DFT results

cubic Ta (Im-3m), random distribution of interstitial boron, N_defects/N_sites = 3.0/100, static ions, directional average by r²SCAN + Kubo-Greenwood on PBEsol geometries (remark: not checked against measurements) → residual resistivity 17.4 μΩ cm, residual resistivity per defect concentration 5.8 μΩ cm per % of sites
fcc Cu(111) junction with an H areal density of 12 × 10¹⁸ m⁻² between the two Cu leads, layers listed bottom to top, parallel close-packed rows, the two electrodes aligned by r2SCAN (remark: an idealized interface) → mean Bader charge of the interlayer's H atoms -0.28 e, shortest H-Cu distance 1.76 Å
C at the Σ5 (210)[001] symmetric tilt grain boundary in bcc Mo, areal solute density 1.13 atoms/nm² by RPBE (remark: the same calculation in r2SCAN missed its lab check) → segregation energy from its most stable site in bulk Mo (negative if bound) (most stable site) -2.10 eV
clean W(110) single-crystal surface, ordered monolayer of the phosphonic acid C18H39O3P (R-PO(OH)2 → RPO3* + H2, R = octadecyl), coverage 4.04 molecules nm⁻², 2 per surface cell by r²SCAN+rVV10 on rev-vdW-DF2 geometries (remark: this kind of calculation missed its lab check; such changes were mostly too negative) → change in work function on coating -1.79 eV
SiBr3Cl* → SiBr3* + Cl* on C49 TiSi2(021) (Si-terminated, a < c < b setting) by RPBE//rev-vdW-DF2 (remark: the reactant is unbound in this method, so this means little) → activation barrier from the adsorbed reactant 0.89 eV
uncovered (0001) face of ruthenium, band of the Mo-Cl stretch of Cl bonded to Mo (one mode per cell) at the reacting site after the step MoO2Cl2 → MoOCl2* + O*, 1.0 nm² supercell by PBEsol (remark: not checked against measurements; the product may have lower forms) → infrared intensity (per cell, field normal to the surface) 31 km/mol
amorphous InGaZnO4 (cooled at 3 K/ps), O atom (bonded to 3 In and 1 Zn; 3.36 Å from the defect) at an O vacancy holding one H (charge +1; as H on metal; the missing O was bonded to 1 In, 1 Ga and 2 Zn; nearest metals Ga at 1.9 Å, Zn at 2.1 Å, Zn at 2.5 Å, In at 2.6 Å and Ga at 3.5 Å) by r2SCAN (remark: such values missed their lab check; a learned potential made the glass; the sign means little, as η is near 1) → quadrupole coupling C_Q of ¹⁷O -2.16 MHz, field-gradient asymmetry η 0.93
amorphous-like RuO2 layer on Ru(0001) with 3.8 surface OH per nm² (modelling Ru's native oxide), reaction Hf(NMe2)4 → C8H23HfN4* + H* (by C-H scission; Hf(NMe2)4 = tetrakis(dimethylamido)hafnium) at a full inhibitor layer of aniline (bound by aniline + OH* → C6H6N* + H2O; 3.8 per nm²), less one molecule per cell,, supercell area 1.57 nm², p_gas = 10 Pa by transition-state theory on r²SCAN+rVV10 (remark: not checked against measurements; its electronic state is in doubt; one patch of a glass that a learned potential made; with estimated vibrations) → log10 of the prefactor of the reaction from the adsorbed state in s⁻¹ (250 °C) 10.0, log10 of the rate constant of the reaction from the adsorbed state in s⁻¹ (250 °C) 3.3